the cleavage of the Si–O bond by HF in water for the Si(OSiH3)3-OH cluster model of SiO2 (associative pathway, 3 additional explicit waters, etchant concentration 1 mol/L) was studied in LC-ωPBE-D3(BJ)/SMD//B3LYP-D4 (remark: this method missed its lab check; the change with temperature is unreliable), where its log10 of the per-bond transition state theory rate in s⁻¹ at 80 °C in 1 M etchant equals 1.9.
Within PBE0-D3(BJ)/SMD//B3LYP-D4, the aqueous cleavage of the Si-O bond of Si(CH3)(OH)2-OH (a cluster model of a low-k organosilicate) by HF (3 further explicit waters, etchant at 1 mol/L, associative path) (remark: this method missed its lab check; the change with temperature is unreliable) is found to have a log10 of the per-bond transition state theory rate in s⁻¹ at 80 °C in 1 M etchant of 0.3.
Within r2SCAN-D4/SMD//B3LYP-D4, the breaking of the Si-O bond in a cluster model of SiO2, Si(OSiH3)(OH)2-OSiH3, by HF with H3O⁺ participation in the aqueous phase (3 additional explicit water molecules, 1 M preassociated etchant, associative pathway) (remark: this method missed its lab check; the change with temperature is unreliable) is found to have a log10 of the Eyring rate constant per bond (s⁻¹) at 80 °C and 1 M preassociated etchant of 1.6.
Within LC-ωPBE-D3(BJ)/SMD//B3LYP-D4, the aqueous cleavage of the Si-O bond of Si(CH(CH3)2)(OH)2-OSiH3 (a cluster model of a low-k film or a silane's monolayer) by water (helped by H3PO4) (associative pathway, 3 additional explicit waters, etchant concentration 1 mol/L) (remark: this method missed its lab check; the change with temperature is unreliable) is found to have a log10 of the per-bond transition state theory rate in s⁻¹ at 80 °C in 1 M etchant of -3.8 and a log10 of the per-bond transition state theory rate in s⁻¹ at 160 °C in 1 M etchant of -2.8.
Within ωB97M-V/C-PCM//B3LYP-D4, Si–O bond cleavage in SiF3-OGe(OH)3 (a cluster model of SiGe oxide) by H3PO4 in aqueous solution (associative pathway, 3 additional explicit waters, etchant concentration 1 mol/L) (remark: this method missed its lab check; the change with temperature is unreliable) is found to have a log10 of the per-bond transition state theory rate in s⁻¹ at 80 °C in 1 M etchant of 4.6 and a log10 of the per-bond transition state theory rate in s⁻¹ at 160 °C in 1 M etchant of 3.8.
HF2⁻-induced splitting of Si(OH)F2-OSiH3 (SiO2 model cluster) at its Si–O bond under aqueous conditions (associative pathway, 2 additional explicit waters, etchant concentration 1 mol/L) was studied in DLPNO-CCSD(T)/CBS//B3LYP-D4 plus ωB97M-V/SMD solvation (remark: this method missed its lab check; the change with temperature is unreliable), where its log10 of the per-bond transition state theory rate in s⁻¹ at 80 °C in 1 M etchant equals 5.2.
the H3PO4-promoted aqueous-phase hydrolysis of the Si-O linkage in the Si(OH)2F-OSi(OH)3 cluster representing SiO2 (associative pathway, 3 additional explicit waters, etchant concentration 1 mol/L) was studied in PBE0-D3(BJ)/SMD//B3LYP-D4 (remark: this method missed its lab check; the change with temperature is unreliable), where its log10 of the per-bond transition state theory rate in s⁻¹ at 80 °C in 1 M etchant equals 4.0 and its log10 of the per-bond transition state theory rate in s⁻¹ at 160 °C in 1 M etchant equals 3.4.
Within r2SCAN-D4/SMD//B3LYP-D4, Si–Si bond cleavage in the silicon cluster model Si(SiH3)2(OH)-SiH3 by HF and H3O⁺ in aqueous solution (3 additional explicit water molecules, 1 M preassociated etchant, associative pathway) (remark: this method missed its lab check; the change with temperature is unreliable) is found to have a log10 of the Eyring rate constant per bond (s⁻¹) at 80 °C and 1 M preassociated etchant of -7.3.
the oxidative attack of H2O2 on the Si–Si bond of SiHF2–SiH3 (a cluster representing silicon) in water (explicit solvation by 3 extra waters, 1 molar etchant, oxidation in more than one elementary step) was studied in ωB97M-V/C-PCM//B3LYP-D4 (remark: this method missed its lab check; the change with temperature is unreliable), where its log10 of the per-bond transition state theory rate in s⁻¹ at 80 °C in 1 M etchant equals 0.9.
the aqueous cleavage of the Si-N bond of Si(NH2)2F-NHSiH3 (a cluster model of silicon nitride) by water (helped by ethylenediamine) (3 further explicit waters, etchant at 1 mol/L, associative path) was studied in ωB97M-V/C-PCM//B3LYP-D4 (remark: this method missed its lab check; the change with temperature is unreliable; probably overstates the barrier, as another protonated group would leave first; ωB97M-V's Si-N barriers are far below those from measured etch rates), where its log10 of the per-bond transition state theory rate in s⁻¹ at 80 °C in 1 M etchant equals 2.2.
the Si(OH)3-OSi(OH)3 + OH⁻ + N(CH3)4⁺ reaction (aqueous, Si-O cleavage, SiO2 cluster model) (3 additional explicit water molecules, 1 M preassociated etchant, associative pathway) was studied in r2SCAN-D4/SMD//B3LYP-D4 (remark: this method missed its lab check; the change with temperature is unreliable), where its log10 of the Eyring rate constant per bond (s⁻¹) at 80 °C and 1 M preassociated etchant equals 4.9.
Within ωB97M-V/C-PCM//B3LYP-D4, the cleavage of the Zr–O bond by HBr in water for the Zr(OH)3-OZr(OH)3 cluster model of ZrO2 (3 extra explicit H2O, [preassociated etchant] = 1 M, via initial coordination of the entering group to the metal) (remark: this method missed its lab check; the change with temperature is unreliable; the metal has fewer neighbors than in many solids, so may react far more easily than its film; the metal may hold too few waters; ωB97M-V's barriers on metals are below measured ones; forms with a further bridge, which can be much lower, were left out) is found to have a log10 of the Eyring rate constant per bond (s⁻¹) at 80 °C and 1 M preassociated etchant of 3.8.
the aqueous reaction of water with Si(NH2)3-NHSiH3 (a model cluster for silicon nitride) that breaks the Si–N bond with the help of H2PO4⁻ (associative pathway, 3 additional explicit waters, etchant concentration 1 mol/L) was studied in PBE0-D3(BJ)/SMD//B3LYP-D4 (remark: this method missed its lab check; the change with temperature is unreliable; another path, with a much lower barrier, may be taken instead; ωB97M-V's Si-N barriers are far below those from measured etch rates), where its log10 of the per-bond transition state theory rate in s⁻¹ at 80 °C in 1 M etchant equals 6.9 and its log10 of the per-bond transition state theory rate in s⁻¹ at 160 °C in 1 M etchant equals 6.3.
Within r2SCAN-D4/SMD//B3LYP-D4, the Si–N scission of a water-solvated silicon nitride cluster (Si(NH2)(OH)2-NH2) by HF in combination with the H3O⁺ cation (3 additional explicit water molecules, 1 M preassociated etchant, associative pathway) (remark: this method missed its lab check; the change with temperature is unreliable; ωB97M-V's Si-N barriers are far below those from measured etch rates) is found to have a log10 of the Eyring rate constant per bond (s⁻¹) at 80 °C and 1 M preassociated etchant of 5.5.
Within r2SCAN-D4/SMD//B3LYP-D4, F⁻-mediated splitting of Al(OH)F(H2O)-OAl(OH)2(H2O) (Al2O3 model cluster) at its Al–O bond under aqueous conditions (microsolvated by 3 extra waters, 1 mol/L etchant, metal binds the entering ligand first) (remark: this method missed its lab check; the change with temperature is unreliable; the metal has fewer neighbors than in many solids, so may react far more easily than its film; the metal may hold too few waters; ωB97M-V's barriers on metals are below measured ones; forms with a further bridge, which can be much lower, were left out) is found to have a log10 of the per-bond transition state theory rate in s⁻¹ at 80 °C in 1 M etchant of 8.9.
the aqueous cleavage of the Si-C bond of Si(OH)3-CH=CH2 (a cluster model of a low-k film, as made or after a plasma) by water (extra explicit H2O: 3, medium: pure water, mechanism: direct with no adduct) was studied in ωB97M-V/C-PCM//B3LYP-D4 (remark: this method missed its lab check; the change with temperature is unreliable; a lower path may exist), where its log10 k (Eyring, per bond, k in s⁻¹, 80 °C, pure water) equals -14.1 and its log10 k (Eyring, per bond, k in s⁻¹, 160 °C, pure water) equals -10.8.
the aqueous cleavage of the Hf-N bond of Hf(NH2)3-NHHf(NH2)3 (a cluster model of a nitrogen-rich nitride of Hf) by HF2⁻ (3 further explicit waters, etchant at 1 mol/L, a path on which the metal first binds the new group) was studied in LC-ωPBE-D3(BJ)/SMD//B3LYP-D4 (remark: this method missed its lab check; the change with temperature is unreliable; the metal has fewer neighbors than in many solids, so may react far more easily than its film; the metal may hold too few waters; ωB97M-V's barriers on metals are below measured ones; forms with a further bridge, which can be much lower, were left out), where its log10 of the per-bond transition state theory rate in s⁻¹ at 80 °C in 1 M etchant equals 5.8.
the cleavage of the Si–Br bond in Si(SiH3)3–Br (a cluster model of halogen-etched silicon) by NH3 in aqueous solution (associative pathway, 3 additional explicit waters, etchant concentration 1 mol/L) was studied in r2SCAN-D4/SMD//B3LYP-D4 (remark: this method missed its lab check; the change with temperature is unreliable), where its log10 of the per-bond transition state theory rate in s⁻¹ at 80 °C in 1 M etchant equals 4.4.
Within ωB97M-V/C-PCM//B3LYP-D4, HF2⁻-induced splitting of Si(OH)3-OSiH3 (SiO2 model cluster) at its Si–O bond under aqueous conditions (associative pathway, 2 additional explicit waters, etchant concentration 1 mol/L) (remark: this method missed its lab check; the change with temperature is unreliable) is found to have a log10 of the per-bond transition state theory rate in s⁻¹ at 80 °C in 1 M etchant of 5.5.
the aqueous cleavage of the Si-N bond of Si(OH)2-NH in the ring Si(OH)2NH(SiH2NH) (a cluster model of silicon nitride) by HF with H3O⁺ (3 additional explicit water molecules, 1 M preassociated etchant, associative pathway) was studied in PBE0-D3(BJ)/SMD//B3LYP-D4 (remark: this method missed its lab check; the change with temperature is unreliable; ωB97M-V's Si-N barriers are far below those from measured etch rates), where its log10 of the Eyring rate constant per bond (s⁻¹) at 80 °C and 1 M preassociated etchant equals 11.0.
Within PBE0-D3(BJ)/SMD//B3LYP-D4, the aqueous cleavage of the Sn-O bond of Sn(OH)3-OGa(OH)2(H2O) (a cluster model of an oxide of In, Ga, Zn or Sn, such as IGZO or ITO) by OH⁻ (3 further explicit waters, etchant at 1 mol/L, hydrolysis) (remark: this method missed its lab check; the change with temperature is unreliable; the metal has fewer neighbors than in many solids, so may react far more easily than its film; the metal may hold too few waters; ωB97M-V's barriers on metals are below measured ones; forms with a further bridge, which can be much lower, were left out) is found to have a log10 of the per-bond transition state theory rate in s⁻¹ at 80 °C in 1 M etchant of 6.4.
HF2⁻-induced B–O cleavage of the anionic cluster [B(OH)3-OSiH3]⁻ (a borosilicate glass model) in water (extra explicit H2O: 3, etchant: 1 mol/L, mechanism: dissociative) was studied in DLPNO-CCSD(T)/CBS//B3LYP-D4 plus ωB97M-V/SMD solvation (remark: this method missed its lab check; the change with temperature is unreliable; continuum solvation is poor at so high a charge), where its log10 of the per-bond transition state theory rate in s⁻¹ at 80 °C in 1 M etchant equals 3.9.
SiF2-Si bond cleavage on model Si(100) (edge of a Si10 cage, H caps, etching species: HF, solvent: water) (associative pathway, 3 additional explicit waters, etchant concentration 1 mol/L) was studied in r2SCAN-D4/SMD//B3LYP-D4 (remark: this method missed its lab check; the change with temperature is unreliable; B3LYP-D4 and ωB97M-V disagree, so the saddle may be misplaced), where its log10 of the per-bond transition state theory rate in s⁻¹ at 80 °C in 1 M etchant equals 3.5.
the wet-etch step in which HF2⁻(aq) cleaves the Zn-O bond of Zn(OH)(H2O)2-OGa(OH)2(H2O) (a cluster standing in for IGZO, ITO or another oxide of In, Ga, Zn or Sn) (microsolvated by 3 extra waters, 1 mol/L etchant, metal binds the entering ligand first) was studied in ωB97M-V/C-PCM//B3LYP-D4 (remark: this method missed its lab check; the change with temperature is unreliable; the metal has fewer neighbors than in many solids, so may react far more easily than its film; the metal may hold too few waters; ωB97M-V's barriers on metals are below measured ones; forms with a further bridge, which can be much lower, were left out), where its log10 of the per-bond transition state theory rate in s⁻¹ at 80 °C in 1 M etchant equals 10.3.